[B3LYP-D4/C-PCM with no outer waters] [In(C₄H₄O₆)(H₂O)₄]+ in aqueous media, octahedral, singlet, ligand bound by 1 alcohol O and 1 carboxyl O, protonated at alcohol O and carboxyl O; ligand, in any protonation state: L-tartrate: O-H bond length of the most positive H = 0.974 Å, zero-point energy = 501.8 kJ/mol, coordination number of In = 6
[B3LYP-D4/C-PCM with no outer waters] aqueous [Ti(C2O4)(OH)2(H2O)2], distorted octahedral, singlet, ligand bound by 2 carboxyl O; ligand, in any protonation state: oxalate: O-H bond length of the most positive H = 0.972 Å, zero-point energy = 266.5 kJ/mol, coordination number of Ti = 6
[B3LYP-D4/C-PCM with no outer waters] aqueous [MoCl(H2O)5]²⁺, octahedral, quartet: O-H bond length of the most positive H = 0.974 Å, zero-point energy = 331.3 kJ/mol, coordination number of Mo = 6
[B3LYP-D4/C-PCM with no outer waters] uncharged aqueous species [Zr(C₂H₄NO₂)(OH)₃(H₂O)], distorted octahedral, singlet, ligand bound by 1 O on N and 1 carbonyl O, protonated at amide N; ligand, in any protonation state: acetohydroxamate: O-H bond length of the most positive H = 0.971 Å, zero-point energy = 334.1 kJ/mol, coordination number of Zr = 6
[B3LYP-D4/C-PCM with no outer waters] uncharged aqueous species [Cd(C₄H₄O₆)(H₂O)₅], capped trigonal prismatic, singlet, ligand bound by 1 alcohol OH and 1 carboxyl O, protonated at alcohol O and coordinated alcohol O; ligand, in any protonation state: L-tartrate: O-H bond length of the most positive H = 0.971 Å, zero-point energy = 557.9 kJ/mol, coordination number of Cd = 7
[B3LYP-D4/C-PCM with no outer waters] Sr(C₂H₄O₇P₂)(H₂O)₅²⁻ (aq), distorted square antiprismatic, singlet, ligand bound by 1 alcohol OH and 2 phosphoryl O, protonated at coordinated alcohol O; ligand, in any protonation state: 1-hydroxyethane-1,1-diphosphonate: O-H bond length of the most positive H = 0.970 Å, zero-point energy = 531.4 kJ/mol, coordination number of Sr = 8
[B3LYP-D4/C-PCM with no outer waters] [Si(C₂O₄)(OH)₃]⁻ anion in water, trigonal bipyramidal, singlet, ligand bound by 2 carboxyl O; ligand, in any protonation state: oxalate: O-H bond length of the most positive H = 0.969 Å, zero-point energy = 187.5 kJ/mol, coordination number of Si = 5
[B3LYP-D4/C-PCM with no outer waters] aqueous [Cu(C7H6N2)(H2O)2]⁺, distorted T-shaped, singlet, ligand bound by 1 ring N, protonated at ring N; ligand, in any protonation state: benzimidazole: O-H bond length of the most positive H = 0.971 Å, zero-point energy = 441.0 kJ/mol, coordination number of Cu = 3
[B3LYP-D4/C-PCM with no outer waters] [TaF(OH)₅]⁻ anion in water, singlet with an octahedral ligand arrangement: O-H bond length of the most positive H = 0.968 Å, zero-point energy = 170.1 kJ/mol, coordination number of Ta = 6
[B3LYP-D4/C-PCM with no outer waters] uncharged aqueous species [NbO(OH)₃(H₂O)₂], singlet state, distorted octahedral geometry: O-H bond length of the most positive H = 0.971 Å, zero-point energy = 235.9 kJ/mol, coordination number of Nb = 6
[B3LYP-D4/C-PCM with no outer waters] [Ta(C₂H₃O₂)(OH)₅]⁻ anion in water, octahedral, singlet, ligand bound by 1 carboxyl O; ligand, in any protonation state: acetate: O-H bond length of the most positive H = 0.969 Å, zero-point energy = 299.6 kJ/mol, coordination number of Ta = 6
[B3LYP-D4/C-PCM with no outer waters] [As(C₆H₄O₂)(OH)₄]⁻ anion in water, octahedral, singlet, ligand bound by 2 phenolic O; ligand, in any protonation state: catecholate: O-H bond length of the most positive H = 0.970 Å, zero-point energy = 376.1 kJ/mol, coordination number of As = 6
[B3LYP-D4/C-PCM with no outer waters] aqueous [Ti(OH)4(H2O)]⁻, trigonal bipyramidal, doublet: O-H bond length of the most positive H = 0.970 Å, zero-point energy = 192.3 kJ/mol, coordination number of Ti = 5
[B3LYP-D4/C-PCM with no outer waters] aqueous [MoO2(C2H4NO2)(OH)(H2O)], distorted octahedral, singlet, ligand bound by 1 O on N and 1 carbonyl O, protonated at amide N; ligand, in any protonation state: acetohydroxamate: O-H bond length of the most positive H = 0.971 Å, zero-point energy = 293.9 kJ/mol, coordination number of Mo = 6
[B3LYP-D4/C-PCM with no outer waters] uncharged aqueous species [Hf(SO₃)(OH)₂(H₂O)₃], pentagonal bipyramidal, singlet, ligand bound by 2 O; ligand, in any protonation state: sulfite: O-H bond length of the most positive H = 0.971 Å, zero-point energy = 288.7 kJ/mol, coordination number of Hf = 7
[B3LYP-D4/C-PCM with no outer waters] water-solvated C₆H₈O₇, singlet, protonated at alcohol O and carboxyl O ×3; ligand, in any protonation state: citrate: O-H bond length of the most positive H = 0.977 Å, zero-point energy = 398.0 kJ/mol
[B3LYP-D4/C-PCM with no outer waters] aqueous [SnCl2(OH)2(H2O)2], octahedral, singlet: O-H bond length of the most positive H = 0.974 Å, zero-point energy = 202.7 kJ/mol, coordination number of Sn = 6
[B3LYP-D4/C-PCM with no outer waters] [Al(C₆H₆O₇)(H₂O)₃]+ in aqueous media, octahedral, singlet, ligand bound by 1 alcohol OH and 2 carboxyl O, protonated at carboxyl O and coordinated alcohol O; ligand, in any protonation state: citrate: O-H bond length of the most positive H = 0.972 Å, zero-point energy = 547.2 kJ/mol, coordination number of Al = 6
[B3LYP-D4/C-PCM with no outer waters] uncharged aqueous species [Co(C₂O₄)(H₂O)₄], octahedral, quartet, ligand bound by 2 carboxyl O; ligand, in any protonation state: oxalate: O-H bond length of the most positive H = 0.971 Å, zero-point energy = 322.8 kJ/mol, coordination number of Co = 6
[B3LYP-D4/C-PCM with no outer waters] aqueous [Hf(C2H2O3)(OH)2(H2O)3], pentagonal bipyramidal, singlet, ligand bound by 1 alcohol O and 1 carboxyl O; ligand, in any protonation state: glycolate: O-H bond length of the most positive H = 0.971 Å, zero-point energy = 374.6 kJ/mol, coordination number of Hf = 7
[B3LYP-D4/C-PCM with no outer waters] aqueous [Mn(NH3)(H2O)5]³⁺, octahedral, quintet: O-H bond length of the most positive H = 0.976 Å, zero-point energy = 428.4 kJ/mol, coordination number of Mn = 6
[B3LYP-D4/C-PCM with no outer waters] aqueous [Cr(H2O)6]²⁺, octahedral, quintet: O-H bond length of the most positive H = 0.972 Å, zero-point energy = 378.2 kJ/mol, harmonic wavenumber of the symmetric stretch of the bonds to Cr = 348 cm-1, coordination number of Cr = 6
[B3LYP-D4/C-PCM with no outer waters] uncharged aqueous species [Ni(SO₄)(H₂O)₅], octahedral, triplet, ligand bound by 1 sulfuryl O; ligand, in any protonation state: sulfate: O-H bond length of the most positive H = 0.971 Å, zero-point energy = 373.0 kJ/mol, coordination number of Ni = 6
[B3LYP-D4/C-PCM with no outer waters] aqueous [Ir(NH3)3(H2O)3]⁴⁺, octahedral, doublet: O-H bond length of the most positive H = 0.979 Å, zero-point energy = 525.3 kJ/mol, coordination number of Ir = 6